Computed values

orthorhombic CuCaAsO4 [Imma, #74] / r2SCAN meta-GGA / average Bader volume per Ca atom 11.9 Å^3 / average Bader volume per Cu atom 13.6 Å^3 / average Bader volume per As atom 7.7 Å^3 / average Bader volume per O atom 14.1 Å^3
orthorhombic Mn3O2F4 [Pmn21, #31] / r2SCAN+U / average Bader volume per Mn atom 8.8 Å^3 / average Bader volume per O atom 13.4 Å^3 / average Bader volume per F atom 12.8 Å^3
tetragonal Ag2IrMg2 [I4/mmm, #139] / r2SCAN meta-GGA / average Bader volume per Mg atom 5.4 Å^3 / average Bader volume per Ir atom 28.3 Å^3 / average Bader volume per Ag atom 21.6 Å^3
orthorhombic CrInZnSe4 [Imma, #74] / r2SCAN meta-GGA / average Bader volume per Zn atom 15.6 Å^3 / average Bader volume per In atom 16.0 Å^3 / average Bader volume per Cr atom 11.0 Å^3 / average Bader volume per Se atom 29.4 Å^3
trigonal Sb4AsTe7 [P-3m1, #164] / r2SCAN+rVV10 / average Bader volume per Sb atom 26.1 Å^3 / average Bader volume per As atom 22.2 Å^3 / average Bader volume per Te atom 35.8 Å^3
monoclinic Ra2PuO10P2 [C2/m, #12] / r2SCAN+U / average Bader volume per Ra atom 28.8 Å^3 / average Bader volume per Pu atom 14.5 Å^3 / average Bader volume per P atom 2.9 Å^3 / average Bader volume per O atom 16.6 Å^3
monoclinic UNa2Rb3S6 [C2/m, #12] / r2SCAN+rVV10 / average Bader volume per Rb atom 27.7 Å^3 / average Bader volume per Na atom 9.6 Å^3 / average Bader volume per U atom 17.3 Å^3 / average Bader volume per S atom 35.1 Å^3
orthorhombic Ga6Au5Ca3 [Pmmn, #59] / r2SCAN meta-GGA / average Bader volume per Ca atom 13.5 Å^3 / average Bader volume per Au atom 26.2 Å^3 / average Bader volume per Ga atom 16.9 Å^3
orthorhombic Fe2Mg3Y2 [Cmmm, #65] / r2SCAN meta-GGA / average Bader volume per Y atom 17.9 Å^3 / average Bader volume per Mg atom 23.6 Å^3 / average Bader volume per Fe atom 25.6 Å^3
monoclinic Ho4Te3S4 [C2/m, #12] / r2SCAN+rVV10 / average Bader volume per Ho atom 15.8 Å^3 / average Bader volume per Te atom 40.6 Å^3 / average Bader volume per S atom 27.7 Å^3
orthorhombic Zr2At3Cl3 [Amm2, #38] / r2SCAN+rVV10 / average Bader volume per Zr atom 14.6 Å^3 / average Bader volume per At atom 51.3 Å^3 / average Bader volume per Cl atom 32.7 Å^3
tetragonal AmCrSrO4 [I4mm, #107] / r2SCAN+U / average Bader volume per Sr atom 15.6 Å^3 / average Bader volume per Cr atom 7.2 Å^3 / average Bader volume per Am atom 17.8 Å^3 / average Bader volume per O atom 12.5 Å^3